First-principles data

SnGe2O6 (C2/c), gap: HSE06 by the Bethe-Salpeter equation (on r2SCAN's bands) → Bethe-Salpeter binding energy Eb of the first singlet exciton 0.459 eV, first bright exciton energy above S1 136 meV, splitting between the lowest singlet and the first non-dark singlet 134 meV, total oscillator strength f_tot of the first bright exciton 0.27 per nm³, f_osc (first bright exciton, optimal polarization) 0.8 per nm³